Calculations on a surface N atom (bonded to 2 H and Hf, and to F of the adsorbate; 1.1 Å above the adsorbate-free surface's top heavy atom) beside reacted F2 (split into F (on N) and F (on Hf)) on aminated m-HfO2(001) with 3.8 bridging NH2/nm² and 3.8 bridging OH/nm² (adsorbate coverage of 0.95 per nm²) with r2SCAN on r2SCAN+rVV10 geometries (remark: the surface is metastable, as it has a lower form; other products may be lower) yield a Bader charge of N (ground state) of -0.55 e.
Calculations on the Ca_Ga–P_N pair in wurtzite GaN [P63mc] (charge state +1) with DFT (r2SCAN) yield a Bader charge of N (one atom 5.7 Å from the defect's centre) of -1.60 e.
Calculations on an N atom (in C12H33N4Zr; bonded to 2 C and Zr; one of 3 alike) of reacted Zr(NEtMe)4 (turned into C12H33N4Zr (with H from the slab, on O)) on (0001) surface of β-Si3N4 with OH and NH coverages of 6.0 and 6.0 nm⁻² (adsorbate coverage of 0.67 per nm²) with r2SCAN on r2SCAN+rVV10 geometries (remark: the surface is metastable, as it has a lower form; other products may be lower) yield a Bader charge of N (ground state) of -1.29 e, a Bader charge of N (with the core hole, counting its charge) of -1.20 e, an adsorbate's gain of Bader electrons with the core hole (which overstates the charge transfer) of 0.08 and a range of the initial-state N 1s shifts over the like atoms (highest less lowest) of 0.33 eV.
Calculations on an N atom (in C6H18N3Sn; bonded to 2 C and Sn; one of 2 alike) of reacted Sn(NMe2)4 (split into C6H18N3Sn (on Cu) and C2H6N (on Cu)) on pristine copper (100) substrate (adsorbate coverage of 0.99 per nm²) with r2SCAN on r2SCAN+rVV10 geometries (remark: other products may be lower) yield a Bader charge of N (ground state) of -1.28 e, a Bader charge of N (with the core hole, counting its charge) of -1.19 e, an adsorbate's gain of Bader electrons with the core hole (which overstates the charge transfer) of 0.68 and a range of the initial-state N 1s shifts over the like atoms (highest less lowest) of 0.33 eV.
With r2SCAN on r2SCAN+rVV10 geometries, we obtain for an N atom (bonded to 2 H and N) of intact adsorbed N2H4 on bare Al(111) (coverage 0.91 per nm²) a Bader charge of N (ground state) of -0.76 e, a Bader charge of N (with the core hole, counting its charge) of -0.96 e and an adsorbate's gain of Bader electrons with the core hole (which overstates the charge transfer) of 0.57.
Calculations on the Li_Al–Si_Al pair in wurtzite AlN [P63mc] (charge -1, atom: N with 1 Si at 1.70 Å, 2 Al at 1.86 to 1.87 Å and 1 Li at 2.10 Å, 1.7 Å from the defect) with DFT (r2SCAN) yield a Bader charge of N (ground state) of -2.34 e and a change in the Bader charge of N (from the perfect crystal) of 0.06 e.
With r2SCAN on r2SCAN+rVV10 geometries, we obtain for an N atom (bonded to 2 C and Hf; one of 2 alike) of intact adsorbed Hf(NEtMe)4 on clean C54-TiSi2(001) (adsorbate coverage of 0.64 per nm²) (remark: the thin slab distorts; the surface is metastable, as it has a lower form; the hole is probably overscreened in this small cell; a charge-transfer final state, so the main line may lie higher) a Bader charge of N (with the core hole, counting its charge) of -1.18 e and an adsorbate's gain of Bader electrons with the core hole (which overstates the charge transfer) of 0.60.
With r2SCAN on r2SCAN+rVV10 geometries, we obtain for an N atom (bonded to 2 H and C, and to Si of the surface; donating 2 H bonds to Cl) of intact adsorbed aniline on Si0.5Ge0.5(100)(2×1) surface with one chlorine atom bonded to each end of every dimer (adsorbate coverage of 0.82 per nm²) (remark: one random arrangement of the alloy) a Bader charge of N (ground state) of -1.44 e, a Bader charge of N (with the core hole, counting its charge) of -1.39 e and an adsorbate's gain of Bader electrons with the core hole (which overstates the charge transfer) of 0.24.
With r2SCAN on r2SCAN+rVV10 geometries, we obtain for an N atom (in C4H11N2Zr; bonded to 2 C and Zr) of the adsorbed product of the step O-Zr(NMe2)3* → O-Zr(NMe2)(NMeCH2)* + HNMe2 (earlier: Zr(NMe2)4 binds at O-H and loses NMe2 as HNMe2) on hydroxylated (-111) surface of monoclinic ZrO2 with 4.5 bridging OH groups per nm² (adsorbate coverage of 0.75 per nm²) (remark: the product may have lower forms) a Bader charge of N (ground state) of -1.33 e, a Bader charge of N (with the core hole, counting its charge) of -1.23 e and an adsorbate's gain of Bader electrons with the core hole (which overstates the charge transfer) of 0.29.